Simulation summary

formula & space group & functional & magnetic moment per atom [μB per atom] \\
\hline
Ge1 N1 Sr3 & Cmcm & r2SCAN+rVV10 & 0.0 \\